DFT results

TaNb4C4 (tantalum niobium carbide) [C2/m, #12], (101) surface plane / r2SCAN+rVV10 / surface energy 2.37 J/m2